DFT results

GeSb2SeTe3, two-dimensional crystal
functional: HSE06@PBE
remark: doubtful
valence band maximum below the vacuum level: 4.70 eV